hybrid DFT (HSE06) gives Ba(ClO3)2 (Fdd2) a mean atomic volume of 17 Å3/atom. r2SCAN+rVV10 predicts that Ba7YO8 (Fm-3m) has an E_form of -2.9 eV/atom. r2SCAN+rVV10 gives BaAgP (P63/mmc) an E_form of -0.9 eV/atom. DFT (r2SCAN) predicts that LaNi4Al (Cmmm) has a crystal elongation from the Wulff construction of 1.1, a Wulff shape flatness of 1.03, a percentage area of the main crystallographic form in the equilibrium habit of 29 %, a mean surface energy of the equilibrium morphology of 1.714 J/m², an energy of formation for a particle 5 nanometres in size of -0.223 eV/atom and a Wulff shape sphericity Ψ of 0.96. r2SCANh gives Sr16AlGe7O32 (P1) a density of 4.89 g cm⁻³ and an energy above the convex hull of competing phases of 14 meV atom⁻¹. DFT (r2SCAN) predicts that WSi(210) surface (P213) has a surface energy of 2.5 J/m². DFT (r2SCAN) gives Ti2CuSb3(001) surface (P-4m2) (slab: large) a DFT-r2SCAN adsorption energy of atomic oxygen of -0.811 eV. DFT (r2SCAN) gives GaO (Imm2) an E_form of -1.7 eV/atom.